YIrC (P42/mmc) was studied in r2SCAN, where its Y 4d contribution to N(EF) in states per eV per Y atom equals 0.25, its Ir 5d contribution to N(EF) in states per eV per Ir atom equals 0.61 and its C 2p contribution to N(EF) in states per eV per C atom equals 0.20.

Within r2SCAN, Rh3S8 (R-3) is found to have a Rh 4d contribution to N(EF) in states per eV per Rh atom of 0.78 and a S 3p contribution to N(EF) in states per eV per S atom of 0.20.

HfZrNi4Al2 (P-6m2) was studied in r2SCAN, where its Hf 5d contribution to N(EF) in states per eV per Hf atom equals 0.79, its Zr 4d contribution to N(EF) in states per eV per Zr atom equals 0.87, its Ni 3d contribution to N(EF) in states per eV per Ni atom equals 0.38 and its Al 3p contribution to N(EF) in states per eV per Al atom equals 0.72.

PtAuSb (C2/m) was studied in r2SCAN, where its Pt 5d contribution to N(EF) in states per eV per Pt atom equals 0.23, its Au 5d contribution to N(EF) in states per eV per Au atom equals 0.089, its Sb 5s contribution to N(EF) in states per eV per Sb atom equals 0.054 and its Sb 5p contribution to N(EF) in states per eV per Sb atom equals 0.34.

TiTa8 (I4/mmm) was studied in r2SCAN, where its Ti 3d contribution to N(EF) in states per eV per Ti atom equals 1.61 and its Ta 5d contribution to N(EF) in states per eV per Ta atom equals 1.14.

CePt5Sb (P-1) was studied in r2SCAN, where its Ce 5d contribution to N(EF) in states per eV per Ce atom equals 0.14, its Ce 4f contribution to N(EF) in states per eV per Ce atom equals 1.87, its Pt 5d contribution to N(EF) in states per eV per Pt atom equals 0.28, its Sb 5s contribution to N(EF) in states per eV per Sb atom equals 0.020 and its Sb 5p contribution to N(EF) in states per eV per Sb atom equals 0.21.

Ag4Te2Se (C2/m) was studied in r2SCAN, where its Ag 4d contribution to N(EF) in states per eV per Ag atom equals 0.039, its Te 5s contribution to N(EF) in states per eV per Te atom equals 0.013, its Te 5p contribution to N(EF) in states per eV per Te atom equals 0.31 and its Se 4p contribution to N(EF) in states per eV per Se atom equals 0.15.

Ti9InAl2 (P4/mmm) was studied in r2SCAN, where its Ti 3d contribution to N(EF) in states per eV per Ti atom equals 1.04, its In 5s contribution to N(EF) in states per eV per In atom equals 0.008, its In 5p contribution to N(EF) in states per eV per In atom equals 0.18 and its Al 3p contribution to N(EF) in states per eV per Al atom equals 0.16.